Simulation summary

| Formula | Space group | System | Theory | Result |
|---|---|---|---|---|
| BaSrTe2 | P4/mmm | - | DFT (LDA) | ΔH_mix relative to BaTe (Fm-3m) and SrTe (Fm-3m) 25.60 meV atom⁻¹ |
| Hf2Si (dihafnium silicide) | I4/mcm, no. 140 | constrained to the Hf2Ge lattice | DFT (LDA) | average DOS within approximately ±0.2 eV of the Fermi level 0.455 states/eV per atom |